DFT results

Formula & Case & Functional & Remark & Result \\
\hline
amorphous In-Ga-Zn oxide (In:Ga:Zn = 3:2:1) & O atom (bonded to 2 In and 1 Ga; 2.88 Å from the defect) at an O vacancy holding one H (charge -1; as H on metal; the missing O was bonded to 1 In, 1 Ga and 1 Zn; nearest metals Zn at 1.9 Å, Ga at 1.9 Å, In at 2.2 Å, Ga at 3.2 Å and In at 3.7 Å) & r²SCAN & such values missed their lab check; a learned potential made the glass; metals trap two of the electrons, and in HSE06 such forms are almost never as stable as charge +1 & quadrupole coupling C_Q of ¹⁷O 5.54 MHz; field-gradient asymmetry η 0.51 \\
a-InGaZnO (In:Ga:Zn = 2:1:2) & O atom (bonded to 3 In and 1 Zn; 2.82 Å from the defect) at an O vacancy with one H 2.1 Å away (charge -1; as H on metal; the missing O was bonded to 3 In and 1 Zn; the metals nearest to the vacant site are Zn at 1.7 Å, In at 1.7 Å, In at 2.1 Å, In at 2.6 Å and Zn at 3.6 Å) & HSE06 on r²SCAN geometries & such values missed their lab check; a learned potential made the glass; it may ionize in a larger cell; metals trap two of the electrons, and in HSE06 such forms are almost never as stable as charge +1 & quadrupole coupling C_Q of ¹⁷O -2.81 MHz \\
a-InZnO (In:Zn = 1:5) & O atom (bonded to 3 In and 1 Zn; 2.78 Å from the defect) at an O vacancy holding one H (charge +1; as H on metal; the missing O was bonded to 2 In and 2 Zn; nearest metals Zn at 2.0 Å, In at 2.2 Å, Zn at 2.3 Å, In at 2.4 Å and In at 2.8 Å) & r²SCAN & such values missed their lab check; a learned potential made the glass & quadrupole coupling C_Q of ¹⁷O -2.12 MHz; field-gradient asymmetry η 0.50 \\
a-InGaZnO (In:Ga:Zn = 3:1:2) & O atom (of a hydroxyl; neighbours Zn at 2.14 Å (which has 4 O), In at 2.22 Å (6 O), Zn at 2.23 Å (5 O); H at 0.965 Å; 0.97 Å from the defect) at interstitial H (charge -1; as a hydroxyl; nearest metals Ga at 2.6 Å, In at 2.7 Å, In at 2.7 Å, Zn at 2.8 Å and Zn at 2.8 Å) & LAK on r²SCAN geometries & such values missed their lab check; a learned potential made the glass; metals trap two of the electrons, and in HSE06 such forms are almost never as stable as charge +1; includes a lasting rearrangement of the glass & quadrupole coupling C_Q of ¹⁷O -6.62 MHz; field-gradient asymmetry η 0.29 \\
a-GaZnO (Ga:Zn = 1:2) & O atom (bonded to 1 Ga and 2 Zn; 3.43 Å from the defect) at interstitial H (charge -1; as H on metal; nearest metals Zn at 1.7 Å, Ga at 1.7 Å, Ga at 2.7 Å, Zn at 2.8 Å and Zn at 3.1 Å) & HSE06 on r²SCAN geometries & such values missed their lab check; a learned potential made the glass; usually not the lowest form at this charge; the sign means little, as η is near 1 & quadrupole coupling C_Q of ¹⁷O 3.06 MHz \\
a-InZnO (In:Zn = 2:1) & O atom (bonded to 2 In and 2 Zn; 2.90 Å from the defect) at an O vacancy (charge 0; the missing O was bonded to 1 In and 3 Zn; nearest metals Zn at 1.9 Å, In at 2.2 Å, Zn at 2.3 Å, Zn at 2.3 Å and In at 3.3 Å) & HSE06 on r²SCAN geometries & such values missed their lab check; a learned potential made the glass; includes a lasting rearrangement of the glass & quadrupole coupling C_Q of ¹⁷O 2.28 MHz \\
a-InGaO (In:Ga = 1:2) & O atom (bonded to 1 In and 2 Ga; 3.38 Å from the defect) at an O vacancy (charge 0; the missing O was bonded to 1 In and 2 Ga; nearest metals In at 1.6 Å, Ga at 1.7 Å, Ga at 2.4 Å, Ga at 3.2 Å and Ga at 3.7 Å) & HSE06 on r²SCAN geometries & such values missed their lab check; a learned potential made the glass & quadrupole coupling C_Q of ¹⁷O 5.14 MHz \\
amorphous In-Ga-Zn oxide (In:Ga:Zn = 5:1:6) & O atom (bonded to 2 In and 2 Zn; 3.21 Å from the defect) at interstitial H (charge +1; as a hydroxyl; nearest metals Zn at 2.5 Å, Zn at 2.5 Å, Zn at 2.5 Å, Zn at 2.6 Å and Zn at 2.8 Å) & HSE06 on r²SCAN geometries & such values missed their lab check; a learned potential made the glass; includes a lasting rearrangement of the glass; the sign means little, as η is near 1 & quadrupole coupling C_Q of ¹⁷O -1.48 MHz \\
amorphous-phase In$_2$O$_3$ & O atom (bonded to 4 In; 3.35 Å from the defect) at an O vacancy (charge 0; the missing O was bonded to 4 In; nearest metals In at 1.7 Å, In at 2.0 Å, In at 2.3 Å, In at 2.7 Å and In at 3.4 Å) & r²SCAN & such values missed their lab check; a learned potential made the glass & quadrupole coupling C_Q of ¹⁷O -0.93 MHz; field-gradient asymmetry η 0.83 \\
a-InGaZnO (In:Ga:Zn = 1:3:6) & O atom (bonded to 2 Ga and 1 Zn; 2.86 Å from the defect) at an O vacancy holding two H (charge 0; as two H on metals; the missing O was bonded to 1 Ga and 3 Zn; nearest metals Ga at 1.6 Å, Zn at 2.1 Å, Zn at 2.2 Å, Zn at 2.7 Å and Zn at 3.4 Å) & LAK on r²SCAN geometries & such values missed their lab check; a learned potential made the glass & quadrupole coupling C_Q of ¹⁷O 3.99 MHz \\
a-InGaZnO (In:Ga:Zn = 3:1:1) & O atom (bonded to 2 In and 1 Ga at 1.87 to 2.16 Å) (the higher in coupling of 2 such), defect-free quenched configuration #6 & r²SCAN & such values missed their lab check; a learned potential made the glass & quadrupole coupling C_Q of ¹⁷O 5.21 MHz; field-gradient asymmetry η 0.69 \\
amorphous In-Ga-Zn oxide (In:Ga:Zn = 1:4:1) & O atom (bonded to 2 Ga and 1 Zn; 2.70 Å from the defect) at an O vacancy holding one H (charge -1; as H on metal; the missing O was bonded to 2 Ga and 1 Zn; nearest metals Ga at 1.5 Å, Ga at 1.5 Å, Zn at 2.1 Å, Zn at 3.5 Å and Zn at 3.6 Å) & LAK on r²SCAN geometries & such values missed their lab check; a learned potential made the glass; metals trap two of the electrons, and in HSE06 such forms are almost never as stable as charge +1 & quadrupole coupling C_Q of ¹⁷O 5.59 MHz \\
a-GaZnO (Ga:Zn = 1:1) & O atom (bonded to 2 Ga and 2 Zn; 3.14 Å from the defect) at interstitial H (charge -1; as H on metal; nearest metals Zn at 1.7 Å, Zn at 1.7 Å, Ga at 2.6 Å, Ga at 3.0 Å and Zn at 3.4 Å) & HSE06 on r²SCAN geometries & such values missed their lab check; a learned potential made the glass; the structure isn't a minimum in HSE06; usually not the lowest form at this charge & quadrupole coupling C_Q of ¹⁷O -3.69 MHz \\
amorphous In-Ga-Zn oxide (In:Ga:Zn = 1:3:2) & O atom (bonded to 3 Ga at 1.86 to 1.92 Å), defect-free, quenched sample 6 & HSE06 on r²SCAN geometries & such values missed their lab check; a learned potential made the glass & quadrupole coupling C_Q of ¹⁷O 4.91 MHz \\
a-InGaO (In:Ga = 2:1) & O atom (bonded to 2 In and 1 Ga; 2.91 Å from the defect) at an O vacancy holding two H (charge +2; as one H on metal and a hydroxyl; the missing O was bonded to 2 In and 2 Ga; nearest metals Ga at 1.8 Å, Ga at 1.9 Å, In at 2.7 Å, In at 3.2 Å and Ga at 3.5 Å) & r²SCAN & such values missed their lab check; a learned potential made the glass; includes a lasting rearrangement of the glass & quadrupole coupling C_Q of ¹⁷O 5.67 MHz; field-gradient asymmetry η 0.58 \\
amorphous Ga2O3 & O atom (bonded to 3 Ga; 3.45 Å from the defect) at an O vacancy (charge 0; the missing O was bonded to 3 Ga; nearest metals Ga at 1.7 Å, Ga at 1.7 Å, Ga at 2.1 Å, Ga at 3.1 Å and Ga at 3.2 Å) & HSE06 on r²SCAN geometries & such values missed their lab check; a learned potential made the glass & quadrupole coupling C_Q of ¹⁷O 5.79 MHz \\
amorphous In-Ga oxide (In:Ga = 1:1) & O atom (bonded to 4 In; to 3 In without the defect; 3.02 Å from the defect) at an O vacancy with one H 3.2 Å away (charge -1; as H on metal; the missing O was bonded to 3 In and 1 Ga; the metals nearest to the vacant site are Ga at 1.7 Å, In at 1.8 Å, In at 2.5 Å, Ga at 3.6 Å and Ga at 3.7 Å) & LAK on r²SCAN geometries & such values missed their lab check; a learned potential made the glass; metals trap two of the electrons, and in HSE06 such forms are almost never as stable as charge +1 & quadrupole coupling C_Q of ¹⁷O -3.14 MHz \\
a-GaZnO (Ga:Zn = 1:5) & O atom (bonded to 3 Zn; to 4 Zn without the defect; 3.25 Å from the defect) at interstitial H (charge +1; as a hydroxyl; nearest metals Zn at 2.4 Å, Zn at 2.5 Å, Zn at 2.6 Å, Zn at 2.6 Å and Ga at 2.8 Å) & r²SCAN & such values missed their lab check; a learned potential made the glass & quadrupole coupling C_Q of ¹⁷O 3.32 MHz; field-gradient asymmetry η 0.44 \\
a-InGaZnO (In:Ga:Zn = 10:1:1) & O atom (bonded to 3 In; 3.03 Å from the defect) at an O vacancy with one H 3.6 Å away (charge -1; as H on metal; the missing O was bonded to 3 In and 1 Zn; the metals nearest to the vacant site are In at 1.7 Å, In at 2.0 Å, In at 2.3 Å, In at 3.5 Å and In at 3.9 Å) & LAK on r²SCAN geometries & such values missed their lab check; a learned potential made the glass; it may ionize in a larger cell; metals trap two of the electrons, and in HSE06 such forms are almost never as stable as charge +1 & quadrupole coupling C_Q of ¹⁷O 2.59 MHz \\
a-InZnO (In:Zn = 5:1) & O atom (bonded to 3 In at 2.00 to 2.21 Å), defect-free quenched configuration #5 & HSE06 on r²SCAN geometries & such values missed their lab check; a learned potential made the glass & quadrupole coupling C_Q of ¹⁷O 4.65 MHz \\
a-InGaZnO (In:Ga:Zn = 2:1:1) & O atom (bonded to 1 In and 3 Zn; 3.26 Å from the defect) at interstitial H (charge -1; as a hydroxyl; nearest metals Ga at 2.2 Å, Zn at 2.3 Å, In at 2.4 Å, In at 3.0 Å and In at 3.0 Å) & r²SCAN & such values missed their lab check; a learned potential made the glass; it may ionize in a larger cell; metals trap two of the electrons, and in HSE06 such forms are almost never as stable as charge +1 & quadrupole coupling C_Q of ¹⁷O 1.63 MHz; field-gradient asymmetry η 0.30 \\
amorphous In-Ga-Zn oxide (In:Ga:Zn = 5:1:3) & O atom (bonded to 2 In and 1 Ga; 2.68 Å from the defect) at interstitial H (charge -1; as a hydroxyl; nearest metals In at 2.5 Å, In at 2.6 Å, In at 2.6 Å, Ga at 2.7 Å and Zn at 3.0 Å) & LAK on r²SCAN geometries & such values missed their lab check; a learned potential made the glass; it may ionize in a larger cell; metals trap two of the electrons, and in HSE06 such forms are almost never as stable as charge +1 & quadrupole coupling C_Q of ¹⁷O 4.46 MHz \\
a-InZnO (In:Zn = 1:3) & O atom (bonded to 2 In and 2 Zn; 2.75 Å from the defect) at an O vacancy holding one H (charge -1; as H on metal; the missing O was bonded to 3 In and 1 Zn; nearest metals In at 1.6 Å, In at 2.0 Å, Zn at 2.3 Å, In at 2.7 Å and In at 3.6 Å) & LAK on r²SCAN geometries & such values missed their lab check; a learned potential made the glass; it may ionize in a larger cell; metals trap two of the electrons, and in HSE06 such forms are almost never as stable as charge +1 & quadrupole coupling C_Q of ¹⁷O -1.96 MHz \\
amorphous InGaZnO$_4$ with a low mass density of 5.24 g cm⁻³ & O atom (neighbours Ga at 1.84 Å (which has 4 O), Ga at 1.97 Å (5 O), Zn at 2.03 Å (5 O), In at 2.64 Å (5 O); 2.25 Å from the defect) at an O vacancy (charge +2; the missing O was bonded to 1 In and 2 Ga; nearest metals Ga at 2.0 Å, In at 2.6 Å, Zn at 2.8 Å, Ga at 2.8 Å and Ga at 3.2 Å) & r²SCAN & such values missed their lab check; a learned potential made the glass; includes a lasting rearrangement of the glass & quadrupole coupling C_Q of ¹⁷O -3.35 MHz; field-gradient asymmetry η 0.68 \\
a-InGaZnO (In:Ga:Zn = 2:1:3) & O atom (bonded to 3 In and 1 Zn; 3.06 Å from the defect) at an O vacancy holding one H (charge -1; as H on metal; the missing O was bonded to 2 In and 2 Zn; nearest metals In at 2.2 Å, In at 2.3 Å, Zn at 2.4 Å, Ga at 2.9 Å and Zn at 3.0 Å) & HSE06 on r²SCAN geometries & such values missed their lab check; a learned potential made the glass; it may ionize in a larger cell; metals trap two of the electrons, and in HSE06 such forms are almost never as stable as charge +1 & quadrupole coupling C_Q of ¹⁷O 2.46 MHz \\
a-GaZnO (Ga:Zn = 5:1) & O atom (bonded to 3 Ga; 3.60 Å from the defect) at an O vacancy holding two H (charge 0; as two H on metals; the missing O was bonded to 3 Ga; nearest metals Ga at 1.7 Å, Ga at 1.9 Å, Ga at 2.0 Å, Ga at 3.2 Å and Zn at 3.2 Å) & HSE06 on r²SCAN geometries & such values missed their lab check; a learned potential made the glass; includes a lasting rearrangement of the glass & quadrupole coupling C_Q of ¹⁷O 5.65 MHz \\
amorphous Ga-Zn oxide (Ga:Zn = 2:1) & O atom (bonded to 1 Ga and 2 Zn; 3.34 Å from the defect) at an O vacancy holding one H (charge -1; as H on metal; the missing O was bonded to 3 Ga; nearest metals Ga at 1.7 Å, Ga at 1.8 Å, Ga at 2.2 Å, Zn at 2.9 Å and Ga at 3.1 Å) & LAK on r²SCAN geometries & such values missed their lab check; a learned potential made the glass; metals trap two of the electrons & quadrupole coupling C_Q of ¹⁷O 5.18 MHz \\
amorphous In-Ga-Zn oxide (In:Ga:Zn = 4:1:1) & O atom (bonded to 3 In, 1 Ga and 1 Zn; to 3 In and 1 Zn without the defect; 3.27 Å from the defect) at interstitial H (charge +1; as a hydroxyl; nearest metals Ga at 2.7 Å, In at 2.7 Å, In at 2.8 Å, In at 2.9 Å and In at 3.0 Å) & LAK on r²SCAN geometries & such values missed their lab check; a learned potential made the glass; includes a lasting rearrangement of the glass & quadrupole coupling C_Q of ¹⁷O 2.91 MHz \\
a-InZnO (In:Zn = 1:1) & O atom (bonded to 2 In and 2 Zn; 2.59 Å from the defect) at interstitial H (charge -1; as H on metal; nearest metals Zn at 1.7 Å, Zn at 1.7 Å, Zn at 2.1 Å, In at 3.4 Å and Zn at 3.5 Å) & LAK on r²SCAN geometries & such values missed their lab check; a learned potential made the glass; usually not the lowest form at this charge; includes a lasting rearrangement of the glass & quadrupole coupling C_Q of ¹⁷O -3.21 MHz \\
amorphous In-Zn oxide (In:Zn = 1:2) & O atom (bonded to 1 In and 3 Zn; 2.64 Å from the defect) at two interstitial H from a split H2 (charge 0; as one H on metal and a hydroxyl; the metals nearest to either H are Zn at 1.6 Å, Zn at 2.4 Å, Zn at 2.4 Å, Zn at 2.5 Å and In at 2.6 Å) & LAK on r²SCAN geometries & such values missed their lab check; a learned potential made the glass & quadrupole coupling C_Q of ¹⁷O -2.03 MHz \\
a-InGaO (In:Ga = 1:5) & O atom (bonded to 2 In and 1 Ga; 2.69 Å from the defect) at an O vacancy (charge +2; the missing O was bonded to 1 In and 2 Ga; nearest metals Ga at 2.1 Å, In at 2.3 Å, Ga at 3.1 Å, Ga at 3.5 Å and In at 3.6 Å) & LAK on r²SCAN geometries & such values missed their lab check; a learned potential made the glass & quadrupole coupling C_Q of ¹⁷O -5.38 MHz \\
a-InGaO (In:Ga = 3:1) & O atom (bonded to 4 In; 3.43 Å from the defect) at an O vacancy (charge +2; the missing O was bonded to 3 In; nearest metals In at 2.4 Å, In at 2.6 Å, In at 2.8 Å, In at 2.8 Å and Ga at 2.9 Å) & HSE06 on r²SCAN geometries & such values missed their lab check; a learned potential made the glass & quadrupole coupling C_Q of ¹⁷O -1.64 MHz \\